Simulation summary

| compound | case | method | remark | mean energy of the second-lowest majority-spin Mo d level in the conduction band (above the valence band edge) [eV] | bottom of the second-lowest majority-spin Mo d level in the conduction band (above the valence band edge) [eV] | top of the second-lowest majority-spin Mo d level in the conduction band (above the valence band edge) [eV] | filling of the second-lowest majority-spin Mo d level in the conduction band [%] | share on Mo of the second-lowest majority-spin Mo d level in the conduction band [%] |
|---|---|---|---|---|---|---|---|---|
| MgZnO2 (Pmc21) with Mo on 6.25% of the Mg sites (1.3×10²¹ cm⁻³) | ordered alloy, periodic array of neutral dopants, at the undoped r2SCAN lattice, site symmetry 1, no spin-orbit coupling | HSE06 on r²SCAN geometries | not checked against measurements; another form is close in energy, and other methods may prefer it | 5.72 | 5.65 | 5.75 | 0.0 | 52 |